Within HSE06+rVV10 on r2SCAN+rVV10 geometries, one Sb atom on free-standing monolayer 1T-TiS2 with two S vacancies, one in each face and as close as they can be (remark: the same calculation in r2SCAN+rVV10 missed its lab check; includes a lasting relaxation of the sheet; the empty opening is metastable) is found to have a −ΔE_ads at the most stable site, relative to the free atom of 2.61 eV, an energy at the penetration transition state, referenced to the free atom of -1.51 eV, an energy relative to an adatom on the pristine sheet at its deepest site of -1.33 eV and a transition-state energy of through-layer migration, adatom on the pristine layer as reference of -0.24 eV.
Within DFT (r2SCAN), interstitial H paired with interstitial N in Cu (Fm-3m, cubic) (108-site cell, pair separation 4.38 Å, no common host neighbours, H with 6 and N with 6 Cu neighbours) (remark: not checked against measurements) is found to have a binding energy (positive for attraction) of 0.005 eV.
Within rev-vdW-DF2 on r2SCAN+rVV10 geometries, Sn/1H-MoS2 free-standing monolayer with a four-S vacancy cluster made of two adjacent empty columns (one Sn atom) (remark: the same calculation in r2SCAN+rVV10 missed its lab check; a lower state that displaces an atom of the sheet isn't counted) is found to have a −ΔE_ads at the most stable site, relative to the free atom of 3.54 eV and an energy relative to an adatom on the pristine sheet at its deepest site of -2.33 eV.
one Br atom on ML h-BN (freestanding, no defects) was studied in RPBE-D3(0) on r2SCAN+rVV10 geometries (remark: barely checked against measurements), where its energy required to remove the atom from its most stable site to the free-atom state equals 0.48 eV and its energy relative to ½ Br2 (at its deepest site) equals 0.64 eV.
one Al atom on free-standing monolayer 1H-MoS2 with two neighbouring S vacancies in the upper face was studied in r2SCAN+rVV10 (remark: this method missed its lab check), where its −ΔE_ads at the most stable site, relative to the free atom equals 2.95 eV, its energy at the penetration transition state, referenced to the free atom equals -0.18 eV, its energy change on moving one Al atom from the bulk to its most stable site equals 0.78 eV, its energy of the penetration transition state referenced to bulk Al equals 3.56 eV, its energy relative to an adatom on the pristine sheet at its deepest site equals -1.38 eV and its transition-state energy of through-layer migration, adatom on the pristine layer as reference equals 1.40 eV.
Bi single atom on freestanding 1H-MoS2 (monolayer) with a 21.8° tilt grain boundary of 5-7 dislocation cores and Mo-Mo bonds was studied in RPBE on r2SCAN+rVV10 geometries (remark: the same calculation in r2SCAN+rVV10 missed its lab check), where its −ΔE_ads at the most stable site, relative to the free atom equals 1.09 eV, its energy at the penetration transition state, referenced to the free atom equals 2.85 eV, its energy relative to an adatom on the pristine sheet at its deepest site equals -1.14 eV and its transition-state energy of through-layer migration, adatom on the pristine layer as reference equals 2.80 eV.
Within HSE06+rVV10 on r2SCAN+rVV10 geometries, Al single atom on pristine 1H-phase MoTe2 monolayer, free-standing (remark: the same calculation in r2SCAN+rVV10 missed its lab check) is found to have a −ΔE_ads at the most stable site, relative to the free atom of 2.56 eV and an energy at the penetration transition state, referenced to the free atom of -0.11 eV.
Within RPBE-D3(0) on r2SCAN+rVV10 geometries, a single Se atom on free-standing single-layer 1H-WS2 with a monovacancy in the upper S plane (remark: barely checked against measurements) is found to have an energy required to remove the atom from its most stable site to the free-atom state of 4.98 eV.